Computed values

| Formula | Case | Theory | Remark | Result |
|---|---|---|---|---|
| M-phase (P21/c) Hf₀.₅Zr₀.₅O₂ (100) film with 6 layers of metal ions and vacuum on both sides | 2×1 slab model, Hf and Zr on alternating atomic planes, nothing adsorbed | HSE06 on r²SCAN+rVV10 geometries | not checked against measurements; the k-mesh can miss a band edge | ionisation energy (mean of both faces) 8.25 eV; electron affinity (mean of both faces) 3.20 eV; calculated band gap (counting any surface states) 5.05 eV |
| free-standing (112) slab of tetragonal (P42/nmc) ZrO₂ with 8 cation layers | orientation referred to a 3.6 Å × 3.6 Å × 5.2 Å cell, in-plane strain εxx = εyy = +3%, uncovered faces | r²SCAN+rVV10 | not checked against measurements; it may have no barrier to the lower form; only metastable; the k-mesh can miss a band edge | ionisation energy (mean of both faces) 5.96 eV; electron affinity (mean of both faces) 1.93 eV; calculated band gap (counting any surface states) 4.03 eV |
| M-phase (P21/c) HfO₂ (001) film with 6 layers of metal ions and vacuum on both sides | both in-plane lattice parameters strained by -3%, bare faces | HSE06 on r²SCAN+rVV10 geometries | this method missed its lab check; the k-mesh can miss a band edge | ionisation energy (from the bulk band edge, mean of both faces) 8.82 eV |
| freestanding anatase (I41/amd) TiO₂ (101) slab with 2 cation layers | pristine surface | HSE06 on r²SCAN+rVV10 geometries | not checked against measurements; the k-mesh can miss a band edge | ionisation energy (mean of both faces) 8.75 eV; electron affinity (mean of both faces) 4.30 eV; calculated band gap (counting any surface states) 4.45 eV |